Simulation summary

Compound & Case & Method & Remark & log10 of the equilibrium fractional coverage of the molecular (non-dissociated) precursor state at 250 °C, ignoring its reactions \\
\hline
methylated a-SiO$_{2}$ (SiOCH model) with 2.8 Si-CH$_{3}$ and 1.4 OH per nm² & 1-hexyne adsorbed, 1.45 nm² supercell, gas pressure 10 Pa & transition-state theory on ωB97M-V//r²SCAN+rVV10 & not checked against measurements; one patch of a glass that a learned potential made; the slab may have a lower form & -5.9 \\